Computed values

According to r2SCAN, low-density a-InGaZnO₄ containing one V_O, ρ = 5.53 g cm⁻³ (averaged over the O sites of 2 In + 1 Ga type) (remark: a learned potential made the glass; not checked against measurements) has a ΔE vs the average O site for the +2 charge state of 0.01 eV.